ωB97X-D3(BJ) run on gaseous BCl2(NEtMe)⁺, doublet, cation of: dichloro(ethylmethylamino)borane finished: B-Cl distance (center to ligand) = 1.711 Å, B-N distance = 1.516 Å, Cl-B-Cl angle = 124 degrees, Cl-B-N angle = 118 degrees